Calculated properties

## hexagonal Zr-Ni-Sn compound ZrNi2Sn (P63/mmc, #194)
r2SCAN+rVV10 results
calculated band gap: 0.00 eV
experimental value: ZrNi2Sn (Heusler, Fm-3m): band gap = 0 eV (a metal, no gap)

## hexagonal Nb-Mn-Al compound Nb2Mn3Al (P63/mmc, #194), Ta at the Nb position, 1 in 12
r2SCAN results
density of states within about 0.4 eV of the Fermi energy: 0.956 states/eV per atom
degree of spin polarisation around EF: -5.46 %
total magnetization of the cell: 27.89 μ_B
maximum atom-resolved spin moment: 2.482 μ_B